Calculated properties

Compound & System & Functional & Remark & Result \\
\hline
reaction ZrBr4* + H* → ZrBr3* + HBr* on Al-terminated D023-ZrAl3(110) & - & RPBE//rev-vdW-DF2 & the path's real top is probably higher; only an estimate, as no saddle converged & energy barrier measured from the isolated adsorbed reactants 2.07 eV \\
the aqueous cleavage of the Ge-O bond of Ge(OH)3-OGe(OH)3 (a cluster model of GeO2) by oxalic acid & 3 further explicit waters, etchant at 1 mol/L, an alternative to the lowest path found, associative path & r2SCAN-D4/SMD//B3LYP-D4 & this method missed its lab check & ΔG‡ at 25 °C (maximum rise in G from the reactants or any prior minimum) 43.1 kJ/mol \\